Ti2GeO6 (space group C2) by LAK (remark: doubtful: it includes the strain energy of another functional's geometry) => energy of mixing from GeO2 and TiO2 in the P3121 structure 1.926 meV/atom